DFT-r2SCAN predicts that Au_Ti at the unstable stacking fault along the 1/3[-12-10] slip path on (10-10) in titanium [P63/mmc] (remark: this method probably overstates the magnetism) has a dNN(Au), site closest to fault plane of 2.636 Å and an Au nearest-neighbour distance far from the fault plane of 2.861 Å.